According to DFT-r2SCAN, an O vacancy with added 2 H near the interface of monoclinic HfO2(001) on amorphous SiO2 (0.2 Å into the monoclinic HfO2 from interface 1) (remark: one site in one model; one charge is only metastable; the passivant doesn't stay bonded at the defect; the defect moves or rebonds away from this site; a nearby site is lower; a lower state of another sort isn't counted; the same calculation in HSE06 missed its lab check) has a (+4/+3) charge transition level above the VBM of monoclinic HfO2 of 4.95 eV.